Calculated properties

[GGA-PBEsol] Ni₄GeSi in Pmn2₁: theoretical Eg = 0.00 eV
[GGA-PBEsol] half-Heusler ScPdSb in F-43m, (110) surface, 8.9 Å film: electron affinity (EA) = 3.80 eV
[MACE-MPA-0 (machine-learned potential)] (111) Co₃Cu surface in Pm3̄m, 6.1-Å-thick slab: γ_surf = 1.86 J/m²
[GGA-PBE] Cu₃BrI₂ in Imm2: vt (polycrystal) = 1.606 km s⁻¹, Debye temperature derived from elastic moduli = 180.0 K
[GGA-PBEsol] Au2S in Pn-3m, Pb substituting for Au, 1 in 16 (remark: doubtful: the cells may differ in a second way, such as a distortion that only some of them made, so their differences needn't come from the stated change): ΔE_sub = 0.32 eV
[vdW-DF-C09] (112̄0) HfMoN₂ surface in P6̄m2, 5.9-Å-thick slab: N(E) within ~0.2 eV of EF = 0.904 states/eV per atom
[rSCAN] TiSnS₄ in P3̄m1, sulfur-site chlorine (ClS) (next to 3 Ti), 1 out of 16 (remark: doubtful): total magnetic moment per cell = 0.125 μ_B, largest local spin magnetic moment μ_spin = 0.040 μ_B
[PBEsol+D3(BJ)] Zn3SSe2 in P3m1, (11-20) surface, 8.0 Å film: theoretical minimum direct band gap = 2.240 eV
[GGA-PBE] (112̄0) TiNb₂MoN₄ surface in P6̄m2, 4.4-Å-thick slab: work function = 3.57 eV
[MACE-MPA-0 (machine-learned potential)] Ni₃CuAl₄ in Cmmm: cell volume per atom = 12.2 A^3/atom
[PBE+D3(BJ)] NbW₃Se₈ in Pmm2: N(E) within ~0.4 eV of EF = 0.265 states/eV per atom
[HSE] W₃S₅Se, 2D slab: theoretical widest DOS gap near the Fermi level EF = 2.414 eV, theoretical energy separation between the highest filled and lowest empty states = 2.414 eV